Calculated properties

According to LDA (VWN), Ti2HfCN2 (space group Imm2) (-1% strain applied along the [100] axis) has a calculated band gap of 0.00 eV.